Simulation summary

compound, symmetry, method, remark, result
RbAsH2, Imm2, DFT-r2SCAN, -, hole effective mass mh* harmonically averaged over directions 0.631 m₀
Na2SiS3, "Cmc2_1, orthorhombic", DFT-r2SCAN, -, hole effective mass mh* harmonically averaged over directions 1.294 m₀
MgSc2ZrO6, "R3, rhombohedral", DFT-PBEsol, doubtful, hole effective mass mh* harmonically averaged over directions 2.764 m₀
Al2Ga2PAs2Sb, "P1, triclinic", DFT-r2SCAN, -, hole effective mass mh* harmonically averaged over directions 0.210 m₀; maximum zone-centre vibrational frequency of the computational cell 400.3 cm^-1; excess enthalpy over a mechanical mixture of I-4 Ga4PAs2Sb and I-4 Al4PAs2Sb 3.706 meV/atom
Cd3Zn2SeTe4, "I-4m2, tetragonal", r²SCAN+rVV10, -, hole effective mass mh* harmonically averaged over directions 0.224 m₀
Zn2Hg2SeTe3, "Pmm2, orthorhombic", DFT-r2SCAN, -, hole effective mass mh* harmonically averaged over directions 0.080 m₀; maximum zone-centre vibrational frequency of the computational cell 176.8 cm^-1
SrCaS2O8, "P-3m1, trigonal", LMBJ, doubtful, hole effective mass mh* harmonically averaged over directions 4.259 m₀
Mg3In2Se6, "R3, rhombohedral", LDA+U, -, hole effective mass mh* harmonically averaged over directions 0.457 m₀
RbBrCl2, R-3m, DFT (LDA), -, hole effective mass mh* harmonically averaged over directions 1.442 m₀; Hill shear modulus 9.13 GPa; modulus of elasticity (Hill average) 23.82 GPa; elastic stiffness constant C11 34.47 GPa; elastic stiffness constant C12 15.68 GPa
Al5P2As3, I-4m2, r²SCAN+D4, -, hole effective mass mh* harmonically averaged over directions 0.338 m₀
Ti2SnPtS8, "P3m1, trigonal", r²SCAN+rVV10, -, hole effective mass mh* harmonically averaged over directions 2.014 m₀
CsNa2P, "R-3m, rhombohedral", DFT-PBEsol, doubtful: the gap is so narrow that the bands may be inverted, hole effective mass mh* harmonically averaged over directions 0.242 m₀
Ba4PBiO, I4mm, DFT-r2SCAN, -, hole effective mass mh* harmonically averaged over directions 0.321 m₀
Ba2SrIn2AsP3, "Cm, monoclinic", DFT-r2SCAN, -, hole effective mass mh* harmonically averaged over directions 0.639 m₀; maximum zone-centre vibrational frequency of the computational cell 302.2 cm^-1; excess enthalpy over a mechanical mixture of C2/m Ba2SrIn2As4 and C2/m Ba2SrIn2P4 5.507 meV/atom
AlGa3C2O2, "Fmm2, orthorhombic", DFT-PBEsol, doubtful, hole effective mass mh* harmonically averaged over directions 0.607 m₀
HgGa4P4Se, "R3m, rhombohedral", DFT-PBEsol, -, hole effective mass mh* harmonically averaged over directions 0.238 m₀; Hill shear modulus 40.39 GPa; modulus of elasticity (Hill average) 103.2 GPa; elastic stiffness constant C11 136.5 GPa; elastic stiffness constant C12 44.59 GPa